Simulation summary

OH-terminated amorphous SiO2 (4.1 OH nm⁻²), full inhibitor layer of (dimethylamino)dimethyl(3,3,3-trifluoropropyl)silane (bound by SiMe2(C2H4CF3)(NMe2) + H* → SiC5H10F3* + C2H7N), grafting density 2.1 molecules/nm², 1.45 nm² simulation cell by r2SCAN+rVV10 (remark: one patch of a glass that a learned potential made; the slab has a lower form) => mean d_Si-O at the adsorbate-surface interface 1.67 Å, average Bader partial charge of the largest surface-bound fragment of a molecule 0.86 e, difference in cell dipole moment, inhibited minus uninhibited surface (positive if its positive end points outward) 0.14 e Å